Calculations on the Ru_In defect in bixbyite indium oxide (ground-state configuration in each charge state) with r²SCAN (remark: the supercell may bias an open shell's anisotropy; not checked against measurements) yield a min. slope of formation energy vs. (001) biaxial tensile strain across orientational variants of the defect, q = +1, EF = VBM of 42 meV/%, a maximum dE_f/dε over defect orientations for biaxial tensile strain in the (001) plane, q = +1, EF at the VBM of 70 meV/%, a dE_f/dε for uniaxial stress ∥ [110] (ε > 0 in tension, q = +1, EF = E_VBM, min. over orientations) of 16 meV/% and a max. dE_f/dε over orientations (uniaxial stress ∥ [110], tensile ε > 0, q = +1, EF = E_VBM) of 29 meV/%.

Calculations on the Mo_Hf defect in monoclinic hafnium oxide (space group P2₁/c) (ground-state configuration in each charge state) with DD-r2SCAN (remark: the supercell may bias an open shell's anisotropy; not checked against measurements) yield a rate of change of the formation energy with equibiaxial tensile strain in (001), charge +1, Fermi level at the top of the valence band of 123 meV/% and a strain coefficient of the formation energy for uniaxial stress along [100], tension positive, charge state q = +1, EF = VBM of 71 meV/%.

With DD-r2SCAN, we obtain for the Mg_Cu defect in cuprous oxide (Cu₂O) (space group Pn3̄m) (ground-state configuration in each charge state) (remark: the supercell may bias an open shell's anisotropy; not checked against measurements) a minimum dE_f/dε over defect orientations for biaxial tensile strain in the (001) plane, charge state 0 of -1 meV/%, a largest (most positive or least negative) strain derivative of the formation energy among defect orientations, (001) biaxial tension, q = 0 of 60 meV/%, a dE_f/dε for uniaxial stress ∥ [110] (ε > 0 in tension, q = 0, min. over orientations) of -9 meV/% and a strain sensitivity of the defect formation energy under [110] uniaxial tensile stress, signed maximum over orientations (q = 0) of 21 meV/%.

With DD-r2SCAN, we obtain for the Mg_Sn defect in tetragonal rutile tin dioxide (ground-state configuration in each charge state) (remark: the supercell may bias an open shell's anisotropy; not checked against measurements) a biaxial strain coefficient of the formation energy, (001) plane, tensile strain positive, charge state q = 0 of -75 meV/% and a slope of defect formation energy vs. axial tensile strain, uniaxial stress in the [100] direction, q = 0 of -15 meV/%.

Calculations on the Hg_Al defect in α-alumina (ground-state configuration in each charge state) with HSE (remark: the supercell may bias an open shell's anisotropy; not checked against measurements) yield a rate of change of the formation energy with equibiaxial tensile strain in (001), charge +1, Fermi level at the top of the valence band of -235 meV/% and a strain coefficient of the formation energy for uniaxial stress along [100], tension positive, charge state q = +1, EF = VBM of -82 meV/%.

Calculations on the Pd_Si defect in β-silicon nitride (ground-state configuration in each charge state) with HSE (remark: the spin is unsure; the supercell may bias an open shell's anisotropy; not checked against measurements) yield a biaxial strain coefficient of the formation energy, (001) plane, tensile strain positive, charge state q = 0 of -155 meV/%, a dE_f/dε for uniaxial stress ∥ [100] (ε > 0 in tension, q = 0, min. over orientations) of -133 meV/% and a strain sensitivity of the defect formation energy under [100] uniaxial tensile stress, signed maximum over orientations (q = 0) of 12 meV/%.

With r²SCAN, we obtain for Fe on Si's site in α-quartz SiO2 (space group P3221) (in its lowest form at each charge) (remark: the supercell may bias an open shell's anisotropy; not checked against measurements) a rate of change of the formation energy with equibiaxial tensile strain in (001), charge -1, Fermi level at the top of the valence band of -65 meV/%, a dE_f/dε for uniaxial stress ∥ [100] (ε > 0 in tension, q = -1, EF = E_VBM, min. over orientations) of -39 meV/% and a max. dE_f/dε over orientations (uniaxial stress ∥ [100], tensile ε > 0, q = -1, EF = E_VBM) of -3 meV/%.

With HSE, we obtain for the Zn_Mg defect in periclase (magnesium oxide) (ground-state configuration in each charge state) (remark: the supercell may bias an open shell's anisotropy; not checked against measurements) a min. slope of formation energy vs. (001) biaxial tensile strain across orientational variants of the defect, q = +1, EF = VBM of -33 meV/%, a maximum dE_f/dε over defect orientations for biaxial tensile strain in the (001) plane, q = +1, EF at the VBM of 15 meV/%, a dE_f/dε for uniaxial stress ∥ [110] (ε > 0 in tension, q = +1, EF = E_VBM, min. over orientations) of -16 meV/% and a max. dE_f/dε over orientations (uniaxial stress ∥ [110], tensile ε > 0, q = +1, EF = E_VBM) of 7 meV/%.

With HSE, we obtain for the Ti_Hf defect in ordered Hf₀.₅Zr₀.₅O₂ (space group Pc) (ordered alloy, lowest-energy configuration for each charge state) (remark: the supercell may bias an open shell's anisotropy; not checked against measurements) a rate of change of the formation energy with equibiaxial tensile strain in (001), charge -1, Fermi level at the top of the valence band of 30 meV/% and a strain coefficient of the formation energy for uniaxial stress along [100], tension positive, charge state q = -1, EF = VBM of 32 meV/%.

With HSE, we obtain for the F_O–N_O center in cubic yttrium oxide (space group Ia3̄) (ground-state configuration in each charge state) (remark: the supercell may bias an open shell's anisotropy; not checked against measurements) a min. slope of formation energy vs. (001) biaxial tensile strain across orientational variants of the defect, q = +1, EF = VBM of -57 meV/%, a maximum dE_f/dε over defect orientations for biaxial tensile strain in the (001) plane, q = +1, EF at the VBM of -20 meV/%, a dE_f/dε for uniaxial stress ∥ [110] (ε > 0 in tension, q = +1, EF = E_VBM, min. over orientations) of -38 meV/% and a max. dE_f/dε over orientations (uniaxial stress ∥ [110], tensile ε > 0, q = +1, EF = E_VBM) of -1 meV/%.

Calculations on interstitial F in InGaZnO4 (space group P2/m) (with its cations ordered, in its lowest form at each charge) with DD-r2SCAN (remark: the same atoms are lower as another defect; the supercell may bias an open shell's anisotropy; not checked against measurements) yield a rate of change of the formation energy with equibiaxial tensile strain in (001), charge +1, Fermi level at the top of the valence band of -171 meV/% and a strain coefficient of the formation energy for uniaxial stress along [100], tension positive, charge state q = +1, EF = VBM of -58 meV/%.

Calculations on the Li_Ga–Hᵢ center in beta-gallium oxide (ground-state configuration in each charge state) with r²SCAN (remark: the supercell may bias an open shell's anisotropy; not checked against measurements) yield a rate of change of the formation energy with equibiaxial tensile strain in (001), charge +1, Fermi level at the top of the valence band of -151 meV/% and a strain coefficient of the formation energy for uniaxial stress along [100], tension positive, charge state q = +1, EF = VBM of -98 meV/%.

With r²SCAN, we obtain for C on O's site in monoclinic ZrO2 (space group P21/c) (in its lowest form at each charge) (remark: the supercell may bias an open shell's anisotropy; not checked against measurements) a rate of change of the formation energy with equibiaxial tensile strain in (001), charge +3, Fermi level at the top of the valence band of -40 meV/% and a strain coefficient of the formation energy for uniaxial stress along [100], tension positive, charge state q = +3, EF = VBM of 70 meV/%.

With r²SCAN, we obtain for the N_O–Va_O center in rutile germanium dioxide (space group P4₂/mnm) (ground-state configuration in each charge state) (remark: the supercell may bias an open shell's anisotropy; not checked against measurements) a rate of change of the formation energy with equibiaxial tensile strain in (001), charge +2, Fermi level at the top of the valence band of -58 meV/% and a strain coefficient of the formation energy for uniaxial stress along [100], tension positive, charge state q = +2, EF = VBM of -15 meV/%.